DFT results

- InNbTaC (P-6m2): WC calculated band gap 0.00 eV